Calculated properties

formula; symmetry; method; E_f [eV atom⁻¹]
Tl2SiS3; P-1; r2SCAN; -0.70